First-principles data

## MgPt4Pd4 [I4/mmm]
MACE-MPA-0 (machine-learned potential) results
K_0: 177 GPa

## sodium tin selenide Na4SnSe4 [P-42_1c, no. 114], (001) surface plane, slab thickness = 3.6 Å
PET-MAD-S 1.6 (machine-learned potential) results
specific surface energy: 0.32 J m-2